{"formula": "tetragonal Na2BrCl(1 1 0) surface", "sg": "P4/mmm", "case": "8.7-Å-thick slab", "xc": "PBE+D3(BJ)", "ionization potential [eV]": 6.53}
{"formula": "GaAl3N4", "sg": "Cm", "case": "(010) surface, 6.3 Å film", "xc": "HSE06@PBE", "conduction band minimum below the vacuum level [eV]": 3.02}
{"formula": "α-tin(0 0 1) surface", "case": "H-passivated thin film, t = 14.9 Å", "xc": "DFT-LDA", "DOS near E_F (about ±0.2 eV) [states/eV per atom]": 0.025}
{"formula": "trigonal Mo2SeTe3", "sg": "P3m1", "case": "V(Te) (q = 0) (site 2 of 6), periodic cell with 36 atoms", "xc": "rVV10", "net magnetic moment of the simulation cell (spin only) [μB]": 2, "largest on-site spin moment [μB]": 0.534}
{"formula": "TiTaNb2N4", "sg": "P3m1", "case": "neutral Ti vacancy, under +1.5% of biaxial strain in the (0001) plane, 32-atom cell, from the pure elements", "xc": "r2SCAN meta-GGA", "energy of formation [eV]": 2.92}
{"formula": "orthorhombic Bi2CoAlO6", "sg": "Pmm2", "case": "V(O) (q = 0) (next to 1 Al), vs. pure elements, 30 atoms/cell", "xc": "rev-vdW-DF2", "remark": "not the ground state", "energy of formation [eV]": 3.63}
{"formula": "orthorhombic MnFe3Co4B4", "sg": "Amm2", "xc": "DFT (PBEsol)", "DOS near E_F (about ±0.4 eV) [states/eV per atom]": 0.867, "degree of spin polarisation around E_F [%]": -19.88, "largest on-site spin moment [μB]": 1.705, "FeCoB–MnCoB mixing energy (Fmmm endmembers as reference) [meV atom⁻¹]": -0.725}
{"formula": "MgO", "sg": "Fm-3m", "case": "neutral O interstitial, 54-atom cell, Mg-rich", "xc": "MACE-MPA-0 (machine-learned potential)", "energy of formation [eV]": 7.83}
{"formula": "orthorhombic Lu3Pt3In2Sn", "sg": "Amm2", "xc": "r2SCAN meta-GGA", "DOS near E_F (about ±0.4 eV) [states/eV per atom]": 0.420}
{"formula": "orthorhombic Ta2Mo(0 0 1) surface", "sg": "Fmmm", "case": "13.6-Å-thick slab", "xc": "DFT (PBE)", "work function φ [eV]": 4.67}
{"formula": "orthorhombic Na2Pt", "sg": "Cmcm", "case": "Co(Pt), +1.5% biaxial strain in the (10-10) plane, 1/8 doping", "xc": "DFT (PBE)", "remark": "doubtful", "cell length b [Å]": 8.580}
{"formula": "monoclinic AlInGa2Zn2O8", "sg": "Pm", "xc": "DFT (PBE)", "remark": "doubtful: it includes the strain energy of another functional's geometry", "InGaZnO4–AlGaZnO4 mixing energy (R3m endmembers as reference) [meV atom⁻¹]": -10.01}
{"formula": "tetragonal TaZrN(1 0 0) surface", "sg": "P4/nmm", "case": "6.2-Å-thick slab", "xc": "DFT (PBEsol)", "work function φ [eV]": 3.86}
{"formula": "Rb2SnF6", "sg": "P-3m1", "case": "(10-10) surface, 21.4 Å film", "xc": "DFT (PBE)", "conduction band minimum below the vacuum level [eV]": 2.31}
{"formula": "D023 zirconium trialuminide", "sg": "I4/mmm", "xc": "r2SCAN meta-GGA", "DOS near E_F (about ±0.4 eV) [states/eV per atom]": 0.254}
{"formula": "orthorhombic IrSbTe(1 0 0) surface", "sg": "Pca21", "case": "6.4-Å-thick slab", "xc": "HSE06@PBE", "computed direct gap E_g,dir [eV]": 0.898}
{"formula": "InGaS3", "sg": "C2/m", "xc": "PET-OMAD-S (machine-learned potential)", "lowest zone-center optical phonon frequency (negative if imaginary) [cm-1]": -63.43}
{"formula": "cubic rubidium borohydride", "sg": "F-43m", "xc": "PBE+D3", "computed band-gap energy [eV]": 6.11}
{"formula": "CoNiGe2", "sg": "Pmn21", "case": "(010) surface, 21.3 Å film", "xc": "DFT-LDA", "work function φ [eV]": 4.66}
{"formula": "titanium monosilicide (TiSi)", "case": "(010)-oriented slab, thickness ≈ 13 Å, Zr substituted for the outermost Ti", "xc": "DFT (PBE)", "DOS near E_F (about ±0.2 eV) [states/eV per atom]": 0.658}
{"formula": "monoclinic Hg2TeO4", "sg": "P2/c", "xc": "DFT (PBEsol)", "hole effective mass (harmonic mean over directions) [m0]": 0.689}
{"formula": "hexagonal SiSn", "sg": "P-6m2", "xc": "r2SCAN meta-GGA", "a-axis length [Å]": 4.233, "unit-cell edge length c [Å]": 6.996, "density [g/cm3]": 4.489, "mean nearest-neighbour distance [Å]": 2.487, "average distance d_avg from Sn to the 4 nearest atoms [Å]": 2.661}
{"formula": "tsumoite (bismuth monotelluride)", "xc": "PBE+D3(BJ)", "a-axis length [Å]": 4.420, "unit-cell edge length c [Å]": 23.73, "experiment": "a = 6.47 Å (298 K)"}
{"formula": "monoclinic BaNi2As2(0 0 1) surface", "sg": "C2/m", "case": "11.9-Å-thick slab", "xc": "DFT (PBEsol)", "remark": "doubtful: it includes the strain energy of another functional's geometry", "specific surface energy [J/m^2]": 0.77}